{"compound": "Ga3AlPAs3", "space_group": "Amm2", "system": "under biaxial strain of +1.5% in the (001) plane, other dimensions fixed", "method": "PBEsol+D3(BJ)", "remark": "without LO-TO splitting", "maximum zone-center phonon frequency (no LO-TO splitting) [cm-1]": 370}